Calculated properties

5-atom Sn cluster on Si(100)-(2×1):H with one H on each dimer atom, lowest-energy structure found, unreacted with the surface by r²SCAN+rVV10 (remark: this method missed its lab check; the intact adatom is only metastable; rests on an intact structure that is metastable against reacting with the surface) → binding energy per atom relative to isolated adatoms (positive = bound) 1.55 eV, energy cost of splitting off one atom as an isolated adatom 2.15 eV